Calculations on magnesium dititanate [Cmc2₁, no. 36] with MACE-MPA-0 (machine-learned potential) yield a formation energy from the elements of -3.14 eV atom⁻¹. Experiment gives MgTi2O5 (Cmcm) a formation enthalpy of -2508.1 kJ/mol (298 K).